Simulation summary

InGaZnO4 in the amorphous phase, Ga atom (bonded to 4 O; 3.30 Å from the defect) at an O vacancy (charge +2; the missing O was bonded to 2 In and 2 Zn; nearest metals Zn at 2.0 Å, In at 2.2 Å, In at 2.5 Å, Zn at 2.6 Å and Ga at 3.1 Å) / r²SCAN (remark: not checked against measurements; a learned potential made the glass; includes a lasting rearrangement of the glass; without the cell's charged background, about 0.2 eV higher per unit of positive charge; with the core hole its sign may differ) / Ga 1s XPS binding energy shift (initial-state approximation) referenced to the mean of all Ga sites in the defect-free film 0.04 eV / initial-state contribution to the Ga 1s binding energy shift, referenced to the same atom with no defect present 0.14 eV
gaseous Mn(O2CH), name: (formato)manganese / ωB97X-D3(BJ) / energy of zero-point vibrations 0.632 eV / lowest harmonic wavenumber ν̃_min 234 1/cm / maximum harmonic wavenumber ν̃_max 3067 1/cm
Si(100)-(2×1):H with one H per dimer atom, reaction [C4H9O3P]H* + Ru(EtCp)2 → [C4H9O3P]Ru(EtCp)* + EtCpH (Ru(EtCp)2 = bis(ethylcyclopentadienyl)ruthenium) at a full inhibitor layer of butylphosphonic acid (bound by BuPO3H2 + H* → PC4H10O3* + H2; 5.1 per nm²), 1.18 nm² cell, gas at 10 Pa / transition-state theory on optB88-vdW//r²SCAN+rVV10 (remark: not checked against measurements; from a constrained structure, not a true saddle; with estimated vibrations) / base-10 logarithm of the unimolecular rate constant from the adsorbed state in s⁻¹ at 250 °C -52.9
a-Si3N4 with 4.3 NH2 sites and 4.3 NH sites per nm² of surface, Ru atom (bonded to 4 O, and to N of the surface) of intact adsorbed RuO4, coverage 0.86 per nm² / HSE06 ΔSCF on r²SCAN+rVV10 geometries (remark: its lab check passed, but had no case like this; one small patch, and a learned potential made the glass; the surface is metastable, as it has a lower form; its calibration, in a metal, may not carry over; a bond of the surface opens; less sure, as electrons probably drifted into a level that the hole pulls down; functionals disagree widely; less sure for a transition metal in a compound) / BE(Ru 3d5/2) relative to E_vac of the surface prior to adsorption (single-line experimental calibration) 288.94 eV
amorphous Al2O3 with 7.2 OH/nm², Mo(CO)6 adsorbed on a full inhibitor layer of pivalic acid (bound by tBuCOOH + OH* → C5H9O2* + H2O; 3.6 per nm²), less one molecule per cell,, 1.11 nm² cell / rev-vdW-DF2//r²SCAN+rVV10 (remark: not checked against measurements; one patch of a glass that a learned potential made; the slab has a lower form) / energy of molecular adsorption, with negative values meaning bound -0.44 eV
the reaction CH3C(CH)O* → CH3CO* + CH* on Ir(111) / rev-vdW-DF2 (remark: this method missed its lab check) / activation energy (Ea) relative to the adsorbed reactant state 0.61 eV
SiBr2Cl2 adsorbed on Si-terminated TiSi(210) (axes b < c < a) / detailed balance with unit sticking on rev-vdW-DF2 (remark: this method missed its lab check on binding energies) / log10(k_des/s⁻¹) at 200 °C 9.8 / log10(k_des/s⁻¹) at 300 °C 11.0 / log10(k_des/s⁻¹) at 400 °C 11.8
amorphous indium gallium zinc oxide with an atomic ratio of In:Ga:Zn = 5:1:6, O atom (neighbours Zn at 1.95 Å (which has 4 O), Zn at 2.03 Å (4 O), Zn at 2.08 Å (3 O), In at 2.21 Å (5 O); 2.55 Å from the defect) at interstitial H (charge -1; as H on metal; nearest metals Zn at 1.7 Å, Zn at 1.8 Å, Zn at 2.7 Å, Zn at 3.1 Å and Zn at 3.2 Å) / r²SCAN (remark: such values missed their lab check; a learned potential made the glass; usually not the lowest form at this charge) / electric quadrupole coupling constant C_Q of the O-17 nucleus -2.20 MHz / η (EFG) 0.28
amorphous In-Ga-Zn oxide (In:Ga:Zn = 1:2:1), O atom (bonded to 2 In, 1 Ga and 1 Zn; 3.15 Å from the defect) at an O vacancy holding one H (charge -1; as H on metal; the missing O was bonded to 1 In, 1 Ga and 1 Zn; nearest metals Ga at 1.7 Å, In at 2.1 Å, Zn at 2.5 Å, Ga at 2.9 Å and Ga at 3.1 Å) / r²SCAN (remark: such values missed their lab check; a learned potential made the glass; it may ionize in a larger cell; metals trap two of the electrons, and in HSE06 such forms are almost never as stable as charge +1) / electric quadrupole coupling constant C_Q of the O-17 nucleus -2.18 MHz / η (EFG) 0.60
gas-phase reaction Ir(EtCp)(cod) → Ir(EtCp) + cod, cod: 1,5-cyclooctadiene / a collision-limit estimate on r²SCAN-D4//PBE0-D3(BJ) (remark: not checked against measurements) / log10 of the upper-bound first-order rate constant (s⁻¹) in the high-pressure limit at 200 °C -31.9 / log10 of the upper-bound first-order rate constant (s⁻¹) in the high-pressure limit at 300 °C -22.5 / log10 of the upper-bound first-order rate constant (s⁻¹) in the high-pressure limit at 400 °C -15.8
an interstitial H2 molecule in amorphous In-Ga oxide (In:Ga = 1:5), mean over sites beside voids / HSE06 (relaxed in HSE06) + transition-state theory with r²SCAN prefactors (remark: a learned potential made the glass; not checked against measurements) / log10 rate of the lowest-barrier H2 diffusion hop, in s⁻¹, charge state 0, T = 100 °C -1.3 / log10 rate of the lowest-barrier H2 diffusion hop, in s⁻¹, charge state 0, T = 250 °C 2.6 / log10 rate of the lowest-barrier H2 diffusion hop, in s⁻¹, charge state 0, T = 400 °C 4.7
gas-phase dissociative ionization e⁻ + PMe2(NEt2) → PMe2⁺ + NEt2 + 2 e⁻ / ωB97M-V//ωB97X-D3(BJ) (remark: not checked against measurements) / thermochemical threshold at 0 K 10.72 eV
bare monoclinic-phase HfO2 (-111) substrate, C atom (bonded to 3 H and Al) of intact adsorbed AlMe2Cl, coverage 0.76 per nm² / r²SCAN+rVV10 / bond distance R(C–H) 1.09 angstrom / bond distance R(C–Al) 1.94 angstrom / height relative to the topmost heavy atom of the surface before adsorption 3.0 angstrom
reaction SiH3Cl(g) → SiH2Cl(g) + H(g) / PBE0-D3(BJ)//ωB97X-D3(BJ) (remark: not checked against measurements) / 0 K bond dissociation energy 3.69 eV
gaseous BH(OH2), name: aquahydridoboron / r²SCAN-D4//ωB97X-D3(BJ) (remark: not checked against measurements; a structure keeps a stray imaginary mode; the neutral has a lower form) / VIE 6.85 eV / adiabatic ionization energy (AIE) 6.34 eV
the gas-phase ion-pair formation e⁻ + WOCl4(C2H4) → WOCl4⁻ + C2H4⁺ + e⁻ / ωB97M-V//ωB97X-D3(BJ) (remark: not checked against measurements) / thermochemical threshold at 0 K 6.67 eV
O-doped wurtzite Al0.75Sc0.25N with O on 6.25% of anion sites and charge-compensating vacancies on 2.08% of cation sites, (0001) film at +2% biaxial strain, one quasi-random Al35Sc12N45O3 cell, single domain / r²SCAN+rVV10 (remark: this method missed its lab check) / piezoelectric strain coefficient d33,f of a clamped thin film, normal to the film plane 12.69 pm/V
clean TiN (100) facet, inhibitor layer of pyridine (bound by pyridine → C5H4N* + ½ H2), 1.78 nm² cell, 0.6 molecules per nm² / r²SCAN+rVV10 (remark: its electronic state is in doubt) / surface work function 2.77 eV
ordered Hf0.5Zr0.5O2 [Pc, no. 7], missing oxygen atom (V_{O}), polar orthorhombic phase, Hf and Zr in alternate (001) planes, charge -1, spin 1/2, on the O site with 2 Hf and 2 Zr at a mean 2.19 Å, about C1 symmetry, nucleus: Hf with 6 O at 2.05 to 2.21 Å, 3.26 Å from the atom with the most spin / r²SCAN on HSE06 geometries / net spin within the atom's Voronoi cell 0.063 electrons
Zr2Al2O7 glass, reaction Al-O + H2O → Al-OH + H-O of one molecule with one Al-O bond, at one 2.08 Å bond picked as typical, with the attacked Al bonded to 5 O, and the leaving O to 2 Al and 2 Zr at angles of 91°, 94° and 109° to the bond, before the molecule comes / r²SCAN+rVV10 (remark: a learned potential made the glass) / net charge on the attacked Al by Bader partitioning 2.49 e / Bader charge of the leaving oxygen -1.51 e
MeNCH2 adsorbed on α-cristobalite SiO2(101) with 4.9 single silanols per nm², coverage 0.61 per nm², intact / ωB97M-V//r²SCAN+rVV10 (remark: the same calculation in r2SCAN+rVV10 missed its lab check) / Ead (negative values indicate attraction to the surface) -0.74 eV
MgSiO3 glass, reaction Si-O + H2O → Si-OH + H-O of one molecule with one Si-O bond, at one 1.55 Å bond picked for a low transition state, with the attacked Si bonded to 4 O, and the leaving O to 1 Si and 1 Mg at an angle of 151° to the bond / transition-state theory on r²SCAN+rVV10 (remark: not checked against measurements; a learned potential made the glass; other bonds change too; may be several orders of magnitude too high; the search is unsure in glasses with a metal; rough, as the saddle's unstable mode wasn't resolved; the attacked bond doesn't fully break; no tunnelling or back reaction) / log10(r/s⁻¹) for the per-bond rate r at 25 °C and an equilibrium gas pressure of 1 bar 5.1
elementary step *Al(acac)I2 → *AlI2 + *acac on CoAl(110) (Al/Co-terminated), acac: acetylacetonate / harmonic transition-state theory on rev-vdW-DF2 (remark: this method missed its lab check on barriers; a bond is so stretched that an adsorbate may be little more than its pieces; the program warned about an electronic state; the barrier may be far too high, as the path may not begin at the reactant's lowest pose) / 300 °C reverse rate constant per site at unit coverages, log10(k/s⁻¹) 6.9
bixbyite In2O3 [Ia-3, no. 206], substitutional cobalt impurity at the indium site (Co_{In}), in its lowest form at each charge / r²SCAN (remark: the supercell may bias an open shell's anisotropy; not checked against measurements) / slope of defect formation energy vs. (001) biaxial tensile strain, charge state +1, Fermi level at VBM 125 meV/% / lowest slope of formation energy vs. tensile strain among defect orientations, uniaxial stress along [110], charge +1, Fermi level at the valence band maximum 29 meV/% / max ∂E_form/∂ε for [110] uniaxial stress, tension positive, maximum taken over orientations, charge state q = +1, εF = VBM 55 meV/%